YNiGa in Pnma was studied in r2SCAN meta-GGA, where its volume equals 17.8 Å^3/atom.

Within r2SCAN meta-GGA, B2 Ni1 W2 in Immm, #71 is found to have a volume of 10.2 Å^3/atom.